Calculated properties

NaLaLi2Cl6 (R3) by HSE06 => energy of formation -2.2 eV per atom
Ca2SbN3 (C2/c) by r²SCAN => energy of formation -0.7 eV per atom
niobium silicide (NbSi2) (Cmcm) by PET-OMat-S (machine-learned potential) => energy of formation -0.4 eV per atom [experimental value: NbSi2 (P6222): formation enthalpy -32.1 kcal/mol (298 K)]
vanadium tungsten nitride (VWN2) (P-62m) by SCAN+rVV10 (remark: doubtful: it includes the strain energy of another functional's geometry) => energy of formation -0.9 eV per atom